Calculated properties

[r2SCAN+rVV10] Ge3SiTe6 [P1]: κ_lat along the a axis at 300 K from the phonon Boltzmann equation in r2SCAN = 0.73 W/mK, κ_L along b at 300 K (r2SCAN, phonon BTE) = 0.85 W/mK, lattice thermal conductivity κ_L in the c direction at 300 K from the phonon BTE with the r2SCAN functional = 0.51 W/mK, mean free path above which phonons carry half of the heat at 300 K (Boltzmann transport, r²SCAN) = 36.6 nm, lattice contribution to the thermal conductivity at 300 K (directional average, single isotope per element, r2SCAN + BTE) = 0.64 W/mK, four-phonon scattering fraction for heat-carrying modes at 300 K from the Boltzmann transport equation with r2SCAN = 11.0 %
[r2SCAN meta-GGA] CdMn5Al4As4Se6 [Pm, no. 6] (remark: without scattering by spins): κ_lat along the a axis at 300 K from the phonon Boltzmann equation in r2SCAN = 3.98 W/mK, κ_L along b at 300 K (r2SCAN, phonon BTE) = 8.54 W/mK, lattice thermal conductivity κ_L in the c direction at 300 K from the phonon BTE with the r2SCAN functional = 5.74 W/mK, lattice contribution to the thermal conductivity at 300 K (directional average, single isotope per element, r2SCAN + BTE) = 6.14 W/mK, highest principal lattice thermal conductivity (LTC) at 300 K from an r2SCAN phonon BTE calculation = 8.54 W/mK
[r2SCAN meta-GGA] ZnCoS2 [P-4m2, no. 115] (remark: without scattering by spins): κ_lat along the a axis at 300 K from the phonon Boltzmann equation in r2SCAN = 36.47 W/mK, κ_L along b at 300 K (r2SCAN, phonon BTE) = 36.47 W/mK, lattice thermal conductivity κ_L in the c direction at 300 K from the phonon BTE with the r2SCAN functional = 31.42 W/mK, lattice contribution to the thermal conductivity at 300 K (directional average, single isotope per element, r2SCAN + BTE) = 37.41 W/mK, highest principal lattice thermal conductivity (LTC) at 300 K from an r2SCAN phonon BTE calculation = 36.47 W/mK
[r2SCAN meta-GGA] Ga2Al4O9 [P-3c1]: κ_lat along the a axis at 300 K from the phonon Boltzmann equation in r2SCAN = 14.58 W/mK, κ_L along b at 300 K (r2SCAN, phonon BTE) = 14.58 W/mK, lattice thermal conductivity κ_L in the c direction at 300 K from the phonon BTE with the r2SCAN functional = 17.52 W/mK, mean free path above which phonons carry half of the heat at 300 K (Boltzmann transport, r²SCAN) = 81.3 nm, lattice contribution to the thermal conductivity at 300 K (directional average, single isotope per element, r2SCAN + BTE) = 15.76 W/mK, four-phonon scattering fraction for heat-carrying modes at 300 K from the Boltzmann transport equation with r2SCAN = 3.3 %
[r2SCAN meta-GGA] LaMg2NbN4 [Pmn21, no. 31]: κ_lat along the a axis at 300 K from the phonon Boltzmann equation in r2SCAN = 11.91 W/mK, κ_L along b at 300 K (r2SCAN, phonon BTE) = 5.58 W/mK, lattice thermal conductivity κ_L in the c direction at 300 K from the phonon BTE with the r2SCAN functional = 8.45 W/mK, mean free path above which phonons carry half of the heat at 300 K (Boltzmann transport, r²SCAN) = 114.9 nm, lattice contribution to the thermal conductivity at 300 K (directional average, single isotope per element, r2SCAN + BTE) = 8.74 W/mK, four-phonon scattering fraction for heat-carrying modes at 300 K from the Boltzmann transport equation with r2SCAN = 3.6 %
[r2SCAN meta-GGA] SrTa4O11 [P6322]: κ_lat along the a axis at 300 K from the phonon Boltzmann equation in r2SCAN = 1.83 W/mK, κ_L along b at 300 K (r2SCAN, phonon BTE) = 1.83 W/mK, lattice thermal conductivity κ_L in the c direction at 300 K from the phonon BTE with the r2SCAN functional = 3.43 W/mK, mean free path above which phonons carry half of the heat at 300 K (Boltzmann transport, r²SCAN) = 12.8 nm, lattice contribution to the thermal conductivity at 300 K (directional average, single isotope per element, r2SCAN + BTE) = 2.40 W/mK, four-phonon scattering fraction for heat-carrying modes at 300 K from the Boltzmann transport equation with r2SCAN = 18.9 %
[r2SCAN+rVV10] W2TeSeS2 [Cm, no. 8]: κ_lat along the a axis at 300 K from the phonon Boltzmann equation in r2SCAN = 40.31 W/mK, κ_L along b at 300 K (r2SCAN, phonon BTE) = 45.86 W/mK, lattice thermal conductivity κ_L in the c direction at 300 K from the phonon BTE with the r2SCAN functional = 10.78 W/mK, mean free path above which phonons carry half of the heat at 300 K (Boltzmann transport, r²SCAN) = 195.6 nm, lattice contribution to the thermal conductivity at 300 K (directional average, single isotope per element, r2SCAN + BTE) = 30.71 W/mK, four-phonon scattering fraction for heat-carrying modes at 300 K from the Boltzmann transport equation with r2SCAN = 1.8 %
[r2SCAN meta-GGA] CuPt-ordered InGaP2 [R3m, no. 160]: κ_lat along the a axis at 300 K from the phonon Boltzmann equation in r2SCAN = 45.74 W/mK, κ_L along b at 300 K (r2SCAN, phonon BTE) = 45.74 W/mK, lattice thermal conductivity κ_L in the c direction at 300 K from the phonon BTE with the r2SCAN functional = 42.45 W/mK, mean free path above which phonons carry half of the heat at 300 K (Boltzmann transport, r²SCAN) = 332.1 nm, lattice contribution to the thermal conductivity at 300 K (directional average, single isotope per element, r2SCAN + BTE) = 45.84 W/mK, four-phonon scattering fraction for heat-carrying modes at 300 K from the Boltzmann transport equation with r2SCAN = 20.1 %
[r2SCAN meta-GGA] Ra2HgSn [Pmma, no. 51] (remark: without scattering by electrons; metallic, and in good metals electrons carry most of the heat; the lattice part leaves out scattering by electrons, so may be too high): κ_lat along the a axis at 300 K from the phonon Boltzmann equation in r2SCAN = 0.59 W/mK, κ_L along b at 300 K (r2SCAN, phonon BTE) = 0.48 W/mK, lattice thermal conductivity κ_L in the c direction at 300 K from the phonon BTE with the r2SCAN functional = 0.22 W/mK, lattice contribution to the thermal conductivity at 300 K (directional average, single isotope per element, r2SCAN + BTE) = 0.43 W/mK, highest principal lattice thermal conductivity (LTC) at 300 K from an r2SCAN phonon BTE calculation = 0.59 W/mK
[r2SCAN+rVV10] GeAsSe [Pnna, no. 52]: κ_lat along the a axis at 300 K from the phonon Boltzmann equation in r2SCAN = 4.77 W/mK, κ_L along b at 300 K (r2SCAN, phonon BTE) = 5.24 W/mK, lattice thermal conductivity κ_L in the c direction at 300 K from the phonon BTE with the r2SCAN functional = 0.79 W/mK, mean free path above which phonons carry half of the heat at 300 K (Boltzmann transport, r²SCAN) = 46.9 nm, lattice contribution to the thermal conductivity at 300 K (directional average, single isotope per element, r2SCAN + BTE) = 3.72 W/mK, four-phonon scattering fraction for heat-carrying modes at 300 K from the Boltzmann transport equation with r2SCAN = 11.0 %
[r2SCAN+rVV10] CsSrAsSe4 [P21, no. 4]: κ_lat along the a axis at 300 K from the phonon Boltzmann equation in r2SCAN = 0.44 W/mK, κ_L along b at 300 K (r2SCAN, phonon BTE) = 0.64 W/mK, lattice thermal conductivity κ_L in the c direction at 300 K from the phonon BTE with the r2SCAN functional = 0.43 W/mK, mean free path above which phonons carry half of the heat at 300 K (Boltzmann transport, r²SCAN) = 11.2 nm, lattice contribution to the thermal conductivity at 300 K (directional average, single isotope per element, r2SCAN + BTE) = 0.50 W/mK, four-phonon scattering fraction for heat-carrying modes at 300 K from the Boltzmann transport equation with r2SCAN = 11.1 %
[r2SCAN meta-GGA] Li6C3Cl2 [P21/c, no. 14]: κ_lat along the a axis at 300 K from the phonon Boltzmann equation in r2SCAN = 1.97 W/mK, κ_L along b at 300 K (r2SCAN, phonon BTE) = 1.95 W/mK, lattice thermal conductivity κ_L in the c direction at 300 K from the phonon BTE with the r2SCAN functional = 1.72 W/mK, mean free path above which phonons carry half of the heat at 300 K (Boltzmann transport, r²SCAN) = 11.1 nm, lattice contribution to the thermal conductivity at 300 K (directional average, single isotope per element, r2SCAN + BTE) = 1.91 W/mK, four-phonon scattering fraction for heat-carrying modes at 300 K from the Boltzmann transport equation with r2SCAN = 15.2 %